We ran DFT (PBEsol) on a (010) film of Au4AgSn (about 13 Å thick (on the ordered crystal's own axes), with Pd for the outermost Au) and found that its mean distance to the nearest neighbour is 2.754 Å, its height between the outermost atoms is 11.18 Å and its distance from a replaced site to the nearest atom of the rest of the film is 2.662 Å.
We ran HSE06 hybrid DFT on a (110)-oriented surface of AsCa2MgP [Cmc21, #36] (film thickness 12.2 Å) and found that its mean distance to the nearest neighbour is 2.636 Å, its distance between the film's outermost nuclei is 11.53 Å and its shortest distance between two atoms is 2.466 Å.
When a (010)-oriented surface of barium zinc antimonide (BaZn2Sb2) [Pnma, #62] (film thickness 9.0 Å) is calculated with r2SCAN meta-GGA, the mean distance to the nearest neighbour is 2.797 Å, the distance between the film's outermost nuclei is 7.237 Å and the shortest distance between two atoms is 2.601 Å.
When a (110) film of W-Ir-Ga compound WIr2Ga (approx. thickness 10 Å, Al instead of the outermost Ga) is calculated with DFT (PBEsol), the mean distance to the nearest neighbour is 2.594 Å, the height between the outermost atoms is 8.535 Å and the distance from a replaced site to the nearest atom of the rest of the film is 2.630 Å.
We ran DFT (PBEsol) on a (110)-oriented surface of Ta-Mn-Ru-Ga compound TaMnRuGa [F-43m, #216] (film thickness 6.4 Å) and found that its mean distance to the nearest neighbour is 2.544 Å, its distance between the film's outermost nuclei is 4.650 Å and its shortest distance between two atoms is 2.487 Å.
We ran HSE06 hybrid DFT on a (010)-oriented surface of thallium copper zirconium sulfide (Tl2Cu2ZrS4) [C2/m, #12] (film thickness 7.4 Å) and found that its mean distance to the nearest neighbour is 2.461 Å, its distance between the film's outermost nuclei is 6.607 Å and its shortest distance between two atoms is 2.239 Å.
We ran r2SCAN meta-GGA on a (110)-oriented surface of ruthenium cobalt nickel silicide (Ru2Co2NiSi10) [C2/m, #12] (film thickness 9.1 Å) and found that its mean distance to the nearest neighbour is 2.291 Å, its distance between the film's outermost nuclei is 8.601 Å and its shortest distance between two atoms is 2.198 Å.
We ran HSE06 hybrid DFT on the (001) surface of BaAu2SiSe4 [I222] (8.2 Å film) and found that its mean distance to the nearest neighbour is 2.460 Å, its distance between the film's outermost nuclei is 7.365 Å and its shortest distance between two atoms is 2.285 Å.
We ran HSE06 hybrid DFT on the (100) surface of Ba2CuGe2O7 [P-421m] (8.5 Å film) and found that its mean distance to the nearest neighbour is 1.853 Å, its distance between the film's outermost nuclei is 6.999 Å and its shortest distance between two atoms is 1.662 Å.
When the (110) surface of MoRh4Pt4 [I4/mmm] (11.5 Å film) is calculated with r2SCAN meta-GGA, the mean distance to the nearest neighbour is 2.643 Å, the distance between the film's outermost nuclei is 9.627 Å and the shortest distance between two atoms is 2.556 Å.
We ran DFT (PBEsol) on a (11-20)-oriented surface of Ni-Al compound NiAl [P3m1, #156] (film thickness 8.2 Å) and found that its mean distance to the nearest neighbour is 2.359 Å, its distance between the film's outermost nuclei is 7.241 Å and its shortest distance between two atoms is 2.294 Å.
We ran DFT (PBEsol) on a (0001) film of TaRh3 (about 11 Å thick, with Cu for the outermost Rh) and found that its mean distance to the nearest neighbour is 2.580 Å, its height between the outermost atoms is 8.721 Å and its distance from a replaced site to the nearest atom of the rest of the film is 2.624 Å.
When a (110)-oriented surface of Rh-Sn compound Rh2Sn [Pnma, #62] (film thickness 6.7 Å) is calculated with r2SCAN meta-GGA, the mean distance to the nearest neighbour is 2.638 Å, the distance between the film's outermost nuclei is 5.496 Å and the shortest distance between two atoms is 2.583 Å.
When a (010)-oriented surface of Ti-Ru compound Ti2Ru [Cmcm, #63] (film thickness 6.6 Å) is calculated with r2SCAN meta-GGA, the mean distance to the nearest neighbour is 2.537 Å, the distance between the film's outermost nuclei is 4.586 Å and the shortest distance between two atoms is 2.449 Å.
We ran r2SCAN meta-GGA on a (100)-oriented surface of Ag-Al compound Ag5Al3 [C2/m, #12] (film thickness 4.6 Å) and found that its mean distance to the nearest neighbour is 2.673 Å, its distance between the film's outermost nuclei is 4.162 Å and its shortest distance between two atoms is 2.656 Å.
We ran HSE06 hybrid DFT on the (001) surface of FeNb2O6 [C2/m] (11.9 Å film) and found that its mean distance to the nearest neighbour is 1.849 Å, its distance between the film's outermost nuclei is 11.81 Å and its shortest distance between two atoms is 1.765 Å.
When the (0001) surface of Ir [P63/mmc] (4.4 Å film) is calculated with r2SCAN meta-GGA, the mean distance to the nearest neighbour is 2.641 Å, the distance between the film's outermost nuclei is 2.123 Å and the shortest distance between two atoms is 2.641 Å.
We ran HSE06 hybrid DFT on a (100)-oriented surface of ClI2Li3 [Imm2, #44] (film thickness 6.4 Å) and found that its mean distance to the nearest neighbour is 2.441 Å, its distance between the film's outermost nuclei is 4.640 Å and its shortest distance between two atoms is 2.265 Å.
When a (100)-oriented surface of Ba-Sc-Au compound BaScAu [P4/nmm, #129] (film thickness 9.6 Å) is calculated with r2SCAN meta-GGA, the mean distance to the nearest neighbour is 2.876 Å, the distance between the film's outermost nuclei is 7.765 Å and the shortest distance between two atoms is 2.653 Å.
We ran r2SCAN meta-GGA on a (100)-oriented surface of Hg4Se2Te3Zn [Imm2, #44] (film thickness 8.9 Å) and found that its mean distance to the nearest neighbour is 2.641 Å, its distance between the film's outermost nuclei is 7.763 Å and its shortest distance between two atoms is 2.405 Å.
We ran HSE06 hybrid DFT on a (010)-oriented surface of AsBa2SbZn [P21/m, #11] (film thickness 11.5 Å) and found that its mean distance to the nearest neighbour is 2.718 Å, its distance between the film's outermost nuclei is 9.569 Å and its shortest distance between two atoms is 2.245 Å.
When a (110) film of V-Pt compound VPt8 (approx. thickness 12 Å, Pd instead of the outermost Pt) is calculated with DFT (PBEsol), the mean distance to the nearest neighbour is 2.668 Å, the height between the outermost atoms is 9.577 Å and the distance from a replaced site to the nearest atom of the rest of the film is 2.650 Å.
We ran DFT (PBEsol) on a (110)-oriented surface of V-Fe-Ni-Sn compound V2FeNiSn2 [I-42d, #122] (film thickness 8.1 Å) (remark: doubtful) and found that its mean distance to the nearest neighbour is 2.343 Å, its distance between the film's outermost nuclei is 6.789 Å and its shortest distance between two atoms is 2.157 Å.
We ran r2SCAN meta-GGA on a (100)-oriented surface of V-Mo compound V5Mo [Cmmm, #65] (film thickness 6.3 Å) and found that its mean distance to the nearest neighbour is 2.532 Å, its distance between the film's outermost nuclei is 4.402 Å and its shortest distance between two atoms is 2.508 Å.